Calculated properties

Calculations on the reaction O-H* + Ta(NtBu)(NEt2)3 → O-Ta(NtBu)(NEt2)2* + HNEt2 (first ligand exchange) on hydroxylated monoclinic HfO₂(001) surface with a bridging OH density of 7.6 nm⁻² (1.06 nm² cell) with RPBE//r²SCAN+rVV10 (remark: r2SCAN+rVV10 missed its lab check on barriers; a lower path may exist; crowded by its periodic images) yield an activation barrier from the adsorbed state of 1.31 eV, an ETS relative to separated reactants of 2.40 eV and a reverse activation barrier measured from the adsorbed final state of 0.86 eV.
With r²SCAN+rVV10, we obtain for the reaction HCl(g) → Cl(surface) + 1/2 H2(g) on initially bare 4H-SiC(11-20), after adsorbing 11.2 Cl per nm² (1.07 nm² cell) (remark: this method missed its lab check on metals; a rebuilt layer, which a real surface needn't reach) a cumulative average reaction energy up to this coverage, starting from zero of -1.07 eV.
Calculations on the gas-phase silylation Ta((CH3)3CN)(N(CH3)2)3 + SiH2Cl2 → Ta((CH3)3CN)(N(CH3)2)2(SiHCl2) + HN(CH3)2 with r²SCAN-D4//ωB97X-D3(BJ) (remark: not checked against measurements) yield an enthalpy barrier at 298 K with respect to the free reactants on the singlet potential energy surface of 77.4 kJ/mol.
With HSE06 on r²SCAN geometries, we obtain for a Ga atom (bonded to 4 O; 2.56 Å from the defect) at an O vacancy holding two H (charge +2; as one H on metal and a hydroxyl; the missing O was bonded to 2 Ga and 1 Zn; nearest metals Ga at 1.9 Å, Ga at 1.9 Å, Ga at 3.5 Å, Zn at 3.8 Å and Ga at 3.8 Å) in amorphous Ga-Zn oxide (Ga:Zn = 1:1) (remark: such values missed their lab check; a learned potential made the glass; includes a lasting rearrangement of the glass) a NQCC C_Q for Ga-71 of -28.9 MHz.
With PBE0-D3(BJ)//ωB97X-D3(BJ), we obtain for the gas-phase reaction CpRh(C4H6) + PH₃ → Rh(CH₂CHCHCH₂)(PH₂) + C5H6 (remark: the same calculation in ωB97M-V missed its lab check on transition metals' reaction enthalpies) an enthalpy of reaction at 298 K of 164.9 kJ/mol.
With r²SCAN+rVV10, we obtain for the reaction H2O(g) + CH3* → OH* + CH4(g) (exchange with a surface group; the molecule's H atom bonds to the surface group's C atom, and the rest of the molecule stays on the surface) at a surface In atom on H-precovered InN(0001), reaction site excepted (H on three top atoms in four, a neighbouring In bears H, 1.30 nm² cell) a zero-point vibrational contribution to the activation energy out of the adsorbed precursor state of -0.13 eV, a zero-point vibrational contribution to the energy of the activated complex, relative to the separated reactants of -0.03 eV, a ΔZPE_ads before reaction of 0.10 eV and a ΔE_ZPE of the overall reaction, from separated reactants to separated products of 0.04 eV.
Calculations on Fe on Zn's site in wurtzite ZnO [P63mc] (net spin 5 μB at charge +1 and 4 μB at charge 0) with HISS (remark: such values missed their lab check) yield an emission FWHM at 0 K for hole capture in charge state 0 of 0.59 eV.
With PBEsol on HSE06 geometries, we obtain for Al-site Na in wurtzite aluminum nitride [P6₃mc] (charge 0, spin 1, about Cs symmetry, nucleus: Al with 4 N at 1.87 to 1.91 Å, 1.91 Å from the atom with the most spin, mean of 2 alike) a ²⁷Al quadrupolar coupling constant of 5.14 MHz and an atomic spin population (Voronoi partitioning) of 0.002 electrons.
With binary-encounter-Bethe (BEB) theory on G0W0 levels//ωB97X-D3(BJ), we obtain for gaseous SeOF2 (name: difluorooxoselenium) (remark: not checked against measurements) an electron-impact TICS at 200 eV of 6.18 Å², an electron-impact TICS at 500 eV of 3.97 Å² and an electron-impact TICS at 1000 eV of 2.49 Å².
Calculations on Ca on Ga's site next to Si on Ga's site in beta-Ga2O3 [C2/m] (in its lowest form at each charge) with HSE06 (remark: the supercell may bias an open shell's anisotropy; not checked against measurements) yield a Fermi level above EV at which the stable charge state changes between +1 and 0, for a hydrostatic volume change of -1.5% of 0.494 eV, a Fermi level above EV at which the stable charge state changes between +1 and 0, for a hydrostatic volume change of +1.5% of 0.525 eV, an ε(+1/0) − E_VBM at -2% biaxial (001) strain of 0.507 eV, an ε(+1/0) − E_VBM at +2% biaxial (001) strain of 0.426 eV, a (+1/0) charge transition level above the VBM at -1% strain under uniaxial stress along [100] of 0.504 eV and a (+1/0) charge transition level above the VBM at +1% strain under uniaxial stress along [100] of 0.506 eV.
Calculations on Cd-site Bi in zincblende cadmium telluride (in the growth that favours it most, with chemical potentials relative to the elements of 0 eV for Bi and -0.59 eV for Cd) with r²SCAN+rVV10 with HSE06 band edges (remark: not checked against measurements) yield a defect formation energy at the valence band maximum (q = +1) of 0.06 eV, a defect formation energy at the valence band maximum (q = -1) of 3.27 eV and a formation energy ΔEf with the Fermi level at the center of the bandgap of 0.84 eV.
With optB88-vdW//rev-vdW-DF2, we obtain for HCHO(ads) → CH₂(ads) + O(ads) on Mo(110) at a (CH₃)₃CN precoverage of 2.9 nm⁻² (1.75 nm² cell) (remark: not checked against measurements) a reaction energy with each species adsorbed separately of -1.75 eV.
With ωB97X-D3(BJ), we obtain for the gas-phase formation of W(NH₂)₂Br₃ and HBr from W(NH₂)Br₄ and NH₃ by protonolysis a R_W–Br (reacting bond in reactant 1) of 2.40 Å, a Mayer bond order of the reacting W-Br bond in the first reactant of 1.15, a Hirshfeld charge of W in the first reactant of 0.46 e, an internuclear distance of the reacting H–N bond in the second reactant of 1.01 Å and a Mayer's bond order for the reacting hydrogen-nitrogen bond in the second-listed reactant of 1.00.
Calculations on Al(CH3CH(CH2)CH3)3 adsorbed on Al/Ni-terminated NiAl(110) precovered with 1.8 acac per nm² (1.64 nm² cell, acac: acetylacetonate) with rev-vdW-DF2 yield a q_ads (Bader) of -0.25 e, a Δφ on adsorption of 0.19 eV and a maximum harmonic vibrational wavenumber of the adsorbate of 3026 1/cm.
With HSE06, we obtain for In on P's site near the interface of pseudomorphic In0.5Ga0.5As on InP(001) (8.1 Å into the InP from interface 1, at a site bonded to 4 In) (remark: one site in one model; one charge is only metastable; this method missed its lab check) a vertical transition level relative to the valence band maximum of In₀.₅Ga₀.₅As, q = -1 → -2 of 1.11 eV, a structural relaxation energy after vertical charging, q = -1 to q = -2 of 0.23 eV, a vertical transition level relative to the valence band maximum of In₀.₅Ga₀.₅As, q = -2 → -1 of 0.66 eV, a structural relaxation energy after vertical charging, q = -2 to q = -1 of 0.22 eV and a mass-weighted distortion ΔQ (-1/-2) of 3.1 amu^½ Å.
Calculations on zinc blende AlN with Zn on 25% of the cation sites and Ge on 25% of the cation sites (stress-free, one quasi-random Al24Zn12Ge12N48 cell) with r²SCAN+rVV10 yield an effective coordination number of N of 3.8 and a d_mean(N), bond length of 1.904 Å.
With TASK on r²SCAN+rVV10 geometries, we obtain for a wurtzite AlN(0001) capacitor with Ru(0001) electrodes under short-circuit boundary conditions (8 cation planes thick, hcp Ru strained to fit the film, abrupt single-domain model, with 1/3 H added for each outermost cation at its top interface, polarized toward the top interface) (remark: not checked against measurements; sensitive to the k-mesh in the reference capacitor) a ΔΦBn (top interface, vs. stoichiometric interface) of -0.08 eV.
With optB88-vdW//rev-vdW-DF2, we obtain for the reaction Hf(cyclo[CCHCHCHCH])(NH)Cl* → Hf(cyclo[CCHCHCHCH])Cl* + NH* on Hf/N-terminated HfN(100) (remark: this method puts whole depositions too far uphill) a reaction energy with each species adsorbed separately of 1.61 eV.
With r²SCAN on r²SCAN+rVV10 geometries, we obtain for a C atom (in C12H29N3Ta; bonded to 2 H, N and C; one of 4 alike) of the adsorbed product of the step O-H* + Ta(NtBu)(NEt2)3 → O-Ta(NtBu)(NEt2)2* + HNEt2 on hydroxylated α-Al2O3(0001), with 15.3 bridging OH per nm² (coverage 0.73 per nm²) (remark: the product may have lower forms) a ground-state QTAIM charge of C of 0.39 e, a C Bader charge (core-hole state, incl. hole charge) of -0.72 e, an increase in the adsorbate's Bader electron population with the core hole (an overestimate of the charge transfer) of 0.11 and a spread of initial-state C 1s binding-energy shifts over like sites (maximum minus minimum) of 0.32 eV.
With r²SCAN ΔSCF on r²SCAN+rVV10 geometries, we obtain for a C atom (in a molecule with no bond to the surface; bonded to 3 H and N; one of 4 alike) of intact adsorbed W(NtBu)2(NMe2)2 on TMS-functionalized α-cristobalite SiO₂(101) with 2.4 O-TMS and 2.4 OH per nm² (coverage 0.61 per nm²) (remark: its lab check passed, but had no case like this; one of several forms of this termination) an EB(C 1s) (adsorbate-free surface E_vac = 0, calibrated to one experimental line) of 289.96 eV.
Calculations on [Rh(H₂O)₆]³⁺(aq) + NO₃⁻(aq) ⇌ [Rh(NO₃)(H₂O)₅]²⁺(aq) + H₂O (ligand, in any protonation state: nitrate) with ωB97M-V/SMD//B3LYP-D4 with 12 explicit outer waters (remark: this method missed its lab check; the method's mean absolute error on like measurements is 2.5 log units) yield a lg K for complex formation at 25 °C of 0.7 and a standard reaction free energy ΔG° at 25 °C of -3.9 kJ/mol.
With r²SCAN-D4/SMD//B3LYP-D4, we obtain for hydrolysis of the Cd–Se bond in the CdSe cluster model Cd(OH)(H₂O)₂-SeH by H2O in aqueous solution (3 further explicit waters, in pure water, hydrolysis) (remark: this method missed its lab check; includes the metal's uptake of water; the metal may hold too few waters) a Gibbs free energy of the reactant complex relative to the separated reactants at 25 °C of -16.5 kJ/mol, a ΔGTS relative to the free reactants for Cd–Se bond scission at 25 °C of 40.0 kJ/mol and a Gibbs energy ΔG of the post-reactive complex relative to the reactants at infinite separation (25 °C) of 33.8 kJ/mol.
Calculations on O-site N complexed with La-site Sr in hexagonal lanthanum oxide [P3̄m1] (charge +3, spin 1/2, on the O site with 4 La at a mean 2.39 Å, about C1 symmetry, nucleus: Sr with 7 O at 2.42 to 2.86 Å and 1 N at 2.66 Å, part of the defect, 2.66 Å from the atom with the most spin) with PBEsol on HSE06 geometries yield an atomic spin population (Voronoi partitioning) of 0.003 electrons.
With LAK ΔSCF on r²SCAN geometries, we obtain for an In atom (neighbours O at 2.10, 2.18, 2.23, 2.27 and 2.37 Å; H at 1.74 Å; nearest metal Zn at 3.14 Å; 1.74 Å from the defect) at interstitial H (charge -1; as H on metal; nearest metals In at 1.7 Å, In at 1.8 Å, In at 2.7 Å, Zn at 3.4 Å and Zn at 3.6 Å) in amorphous In-Zn oxide (In:Zn = 5:1) (remark: not checked against measurements; a learned potential made the glass; usually not the lowest form at this charge; without the cell's charged background, about 0.2 eV higher per unit of positive charge) an In 3d core-level binding energy shift relative to the In average in the defect-free film of 0.06 eV.